Relaxed structures from a DFT study of the ligand transfer F* + B(CH3)3 → CH3* + BF(CH3)2, which hands CH3 to a top Hf atom (originally bonded to 5 F and 3 O) on fluorinated monoclinic HfO2(-111), with 18.3 F per nm²

They can include metastable forms and reference structures, such as a clean host or a free molecule. Learned potentials proposed many of the starting structures, and made any amorphous part.

A slab (BC3F48H9Hf36O48), relaxed in r2SCAN+rVV10 with the first 48 atoms held:
145
Lattice="11.8704 0 0 -4.9449 11.0328 0 0 0 27.5" pbc="T T F"
F 9.338 1.95 6.002
F 3.736 5.632 6
F -1.868 9.308 6
F 6.496 1.331 6.55
F 0.893 5.012 6.549
F 7.156 8.689 6.55
F 2.478 2.904 6.79
F 8.741 6.584 6.793
F 3.136 10.257 6.793
F -0.059 2.375 6.91
F 6.208 6.051 6.912
F 0.603 9.726 6.913
F 7.902 3.656 7.112
F 2.297 7.333 7.113
F -3.308 11.009 7.113
F 10.588 0.273 7.436
F 4.982 3.952 7.436
F -0.624 7.63 7.437
O 4.238 0.622 7.831
Hf 9.644 2.478 7.787
O -1.368 4.301 7.831
Hf 4.039 6.155 7.787
O 4.898 7.978 7.832
Hf -1.566 9.832 7.786
Hf 6.326 0.195 8.047
Hf 0.721 3.875 8.045
Hf 6.986 7.552 8.046
Hf 3.796 2.488 8.232
Hf -1.809 6.166 8.234
Hf 4.457 9.844 8.233
F 8.348 0.873 8.5
F 2.743 4.551 8.499
F -2.862 8.229 8.502
Hf 0.484 0.349 8.714
Hf 6.749 4.027 8.713
Hf 1.143 7.705 8.713
F 1.806 2.053 8.871
O 5.873 2.157 8.941
F 8.072 5.729 8.873
O 0.267 5.835 8.941
F 2.467 9.407 8.875
O 6.533 9.512 8.942
O -0.677 2.062 9.205
O 5.588 5.74 9.205
O -0.017 9.419 9.206
O 8.494 3.226 9.455
O 2.889 6.904 9.455
O -2.716 10.583 9.456
O 3.81 2.912 10.171
O -1.794 6.592 10.171
O 4.471 10.268 10.173
O 6.602 0.203 10.481
O 0.995 3.879 10.478
O 7.261 7.557 10.478
O 0.211 0.252 10.816
O 6.477 3.927 10.816
O 0.871 7.607 10.815
Hf 5.503 1.973 11.089
Hf -0.101 5.65 11.089
Hf 6.164 9.327 11.089
O 4.212 0.419 11.271
Hf -0.293 2.311 11.298
O -1.395 4.097 11.268
Hf 5.972 5.988 11.295
O 4.871 7.774 11.27
Hf 0.369 9.666 11.299
O 9.631 1.684 11.536
Hf 8.531 3.47 11.513
O 4.026 5.361 11.533
Hf 2.924 7.147 11.513
O -1.578 9.04 11.536
Hf -2.68 10.826 11.514
Hf 8.343 0.129 11.718
Hf 2.737 3.809 11.716
Hf -2.867 7.487 11.715
O 1.761 1.851 11.989
O 8.026 5.53 11.985
O 2.421 9.205 11.989
O 7.245 1.901 12.337
O 1.638 5.58 12.33
O -3.966 9.259 12.33
O 4.431 2.866 12.638
O -1.175 6.54 12.638
O 5.092 10.218 12.641
O -0.262 2.554 13.353
O 6 6.224 13.35
O 0.398 9.905 13.355
O 2.651 0.048 13.608
O 8.917 3.729 13.607
O 3.31 7.4 13.605
F 0.17 0.051 13.943
O 2.366 3.621 13.858
F 6.438 3.727 13.939
O -3.239 7.299 13.854
F 0.83 7.403 13.939
O 3.025 10.969 13.858
Hf 1.491 1.758 14.086
Hf 7.757 5.436 14.082
Hf 2.15 9.108 14.089
F 5.492 1.217 14.312
F -0.111 4.893 14.315
F 6.161 8.563 14.305
Hf 4.445 3.283 14.576
Hf -1.161 6.959 14.575
Hf 5.106 10.637 14.577
Hf 7.522 1.899 14.749
Hf 1.913 5.575 14.77
Hf -3.691 9.252 14.766
O 9.609 1.473 14.943
Hf -1.411 3.298 15.042
O 4.003 5.152 14.97
Hf 4.856 6.975 15.028
O -1.6 8.828 14.968
Hf -0.75 10.654 15.036
F 3.249 1.828 15.38
F -2.361 5.508 15.378
F 3.918 9.173 15.373
F 0.337 2.122 15.693
F 6.605 5.794 15.688
F 0.998 9.475 15.695
F 8.331 3.369 15.914
F 2.712 7.065 15.909
F -2.894 10.739 15.911
F 5.774 2.869 16.013
F 0.173 6.539 16.013
F 6.447 10.193 16.005
F 7.338 0.754 16.24
F 1.757 4.428 16.261
F 8.024 8.097 16.255
F 4.508 0.149 16.82
F -1.071 3.862 16.808
F 5.188 7.498 16.811
H 9.344 1.276 17.762
H 11.131 1.172 17.893
H 3.088 9.985 17.945
C 10.18 0.895 18.354
H 6.695 8.938 18.505
H 3.82 8.591 18.789
C 3.759 9.68 18.752
B 5.145 10.414 18.767
H 10.156 1.465 19.295
C 6.418 9.664 19.281
H -4.581 10.294 19.47
H 3.246 9.998 19.672
H 6.212 9.058 20.168

A slab (BC3F48H9Hf36O48), relaxed in r2SCAN+rVV10 with the first 48 atoms held:
145
Lattice="11.8704 0 0 -4.9449 11.0328 0 0 0 27.5" pbc="T T F"
F 9.338 1.95 6.002
F 3.736 5.632 6
F -1.868 9.308 6
F 6.496 1.331 6.55
F 0.893 5.012 6.549
F 7.156 8.689 6.55
F 2.478 2.904 6.79
F 8.741 6.584 6.793
F 3.136 10.257 6.793
F -0.059 2.375 6.91
F 6.208 6.051 6.912
F 0.603 9.726 6.913
F 7.902 3.656 7.112
F 2.297 7.333 7.113
F -3.308 11.009 7.113
F 10.588 0.273 7.436
F 4.982 3.952 7.436
F -0.624 7.63 7.437
O 4.238 0.622 7.831
Hf 9.644 2.478 7.787
O -1.368 4.301 7.831
Hf 4.039 6.155 7.787
O 4.898 7.978 7.832
Hf -1.566 9.832 7.786
Hf 6.326 0.195 8.047
Hf 0.721 3.875 8.045
Hf 6.986 7.552 8.046
Hf 3.796 2.488 8.232
Hf -1.809 6.166 8.234
Hf 4.457 9.844 8.233
F 8.348 0.873 8.5
F 2.743 4.551 8.499
F -2.862 8.229 8.502
Hf 0.484 0.349 8.714
Hf 6.749 4.027 8.713
Hf 1.143 7.705 8.713
F 1.806 2.053 8.871
O 5.873 2.157 8.941
F 8.072 5.729 8.873
O 0.267 5.835 8.941
F 2.467 9.407 8.875
O 6.533 9.512 8.942
O -0.677 2.062 9.205
O 5.588 5.74 9.205
O -0.017 9.419 9.206
O 8.494 3.226 9.455
O 2.889 6.904 9.455
O -2.716 10.583 9.456
O 3.808 2.915 10.175
O -1.793 6.59 10.172
O 4.473 10.265 10.17
O 6.602 0.211 10.484
O 0.998 3.883 10.49
O 7.265 7.55 10.478
O 0.21 0.251 10.816
O 6.48 3.927 10.817
O 0.87 7.606 10.816
Hf 5.485 1.983 11.105
Hf -0.095 5.651 11.091
Hf 6.172 9.322 11.085
O 4.206 0.421 11.261
Hf -0.291 2.313 11.3
O -1.398 4.099 11.269
Hf 5.969 5.985 11.295
O 4.876 7.773 11.265
Hf 0.369 9.673 11.303
O 9.625 1.682 11.535
Hf 8.535 3.472 11.502
O 4.021 5.366 11.525
Hf 2.924 7.153 11.515
O -1.572 9.038 11.549
Hf -2.681 10.825 11.517
Hf 8.345 0.117 11.702
Hf 2.749 3.808 11.736
Hf -2.864 7.483 11.716
O 1.758 1.851 11.987
O 8.027 5.522 11.995
O 2.413 9.209 11.985
O 1.64 5.587 12.348
O -3.963 9.252 12.328
O 7.24 1.903 12.353
O -1.179 6.534 12.637
O 5.1 10.208 12.631
O 4.441 2.875 12.658
O -0.271 2.563 13.349
O 5.986 6.189 13.351
O 0.423 9.974 13.356
O 2.646 0.051 13.605
O 8.882 3.689 13.613
O 3.321 7.435 13.591
O 3.052 10.964 13.842
F 0.173 0.05 13.923
O 2.344 3.621 13.869
O -3.246 7.287 13.856
F 0.809 7.433 13.925
Hf 1.478 1.757 14.081
F 6.423 3.693 14.09
Hf 7.736 5.427 14.088
Hf 2.148 9.116 14.101
F -0.129 4.893 14.314
F 6.164 8.546 14.296
F 5.494 1.3 14.416
Hf 7.599 1.899 14.631
Hf 4.393 3.304 14.649
Hf -1.179 6.963 14.571
Hf 5.128 10.621 14.565
Hf 1.889 5.595 14.762
Hf -3.678 9.249 14.763
O 9.645 1.46 14.925
O -1.584 8.842 14.927
O 3.956 5.199 14.951
Hf 4.842 6.991 15.036
Hf -0.747 10.682 15.047
Hf -1.409 3.303 15.06
F 3.2 1.803 15.386
F -2.366 5.483 15.366
F 3.921 9.193 15.383
F 0.323 2.123 15.693
F 6.605 5.853 15.693
F 0.989 9.492 15.695
F 8.327 3.333 15.913
F 2.655 7.13 15.871
F -2.886 10.721 15.915
F 0.154 6.546 16.005
F 6.488 10.169 15.983
F 7.282 0.845 16.178
F 5.445 3.064 16.244
F 1.74 4.447 16.255
F 8.071 8.088 16.25
F -1.077 3.855 16.83
F 5.119 7.496 16.832
F 4.479 0.117 16.851
H 9.982 0.132 17.654
H 9.613 1.855 17.99
H 3.24 9.279 18.094
C 9.454 0.825 18.317
H 1.55 9.83 18.26
B 7.954 0.444 18.607
H 7.135 2.526 18.631
C 2.573 9.969 18.617
H 5.906 1.285 18.957
C 6.956 1.551 19.091
H 9.989 0.735 19.274
H 2.56 9.644 19.667
H 7.112 1.693 20.169
